Calculated properties

| compound | system | method | remark | Hf 4f7/2 core-level shift with respect to Hf bound to 4 N in gas-phase TEMAH [eV] | initial-state part of the Hf 4f7/2 shift (relative to Hf bonded to 4 N in gaseous Hf(NEtMe)4) [eV] | final-state (screening) part of the Hf 4f7/2 shift (relative to Hf bonded to 4 N in gaseous Hf(NEtMe)4) [eV] |
|---|---|---|---|---|---|---|
| clean m-HfO2(-111) | Hf atom (in C9H24HfN3; bonded to 3 N, and to 3 O of the surface) of the adsorbed product of the step Hf(NEtMe)4 → Hf(NEtMe)3* + NEtMe*, coverage 0.76 per nm² | r2SCAN ΔSCF on r2SCAN+rVV10 geometries | not checked against measurements; the product may have lower forms; less sure for a transition metal in a compound | 1.04 | 1.94 | -0.90 |